[rev-vdW-DF2] Rh(CH₂CHCH₂) adsorbed on Si-terminated MnP-type RhSi(011) (axes b < a < c) precovered with 6.3 Cl per nm², lateral cell area: 1.58 nm²: sum of net atomic Bader charges over the adsorbate = -0.27 e, work function change upon adsorption, ΔΦ = -0.31 eV, highest harmonic vibrational frequency of the adsorbate = 3125 cm⁻¹
[rev-vdW-DF2] CH3CH2I adsorbed on Rh(111) precovered with 6.0 Cl per nm², 1.01 nm² cell: sum of net atomic Bader charges over the adsorbate = 0.29 e, work function change upon adsorption, ΔΦ = -0.79 eV, highest harmonic vibrational frequency of the adsorbate = 3076 cm⁻¹